Compound; Symmetry; Case; Theory; Remark; Result
Cl_S + V_S pair on opposite faces of a free-standing 2H-WS2 monolayer; -; -; HSE06; such sites, shapes and spins missed their lab check; "d(Cl–W) to the nearest neighbour at q = -1 2.44 Å; Cl Bader charge, charge state -1 -0.58 e"
WO3; P2_1/c; point defect Cl(O), occupying 4e with 2 W neighbours at an average 1.97 Å; r2SCAN; -; "Cl–W nearest-neighbour bond length for charge +1 2.37 Å; Δr(Cl) from the lattice site, q = +1 0.59 Å"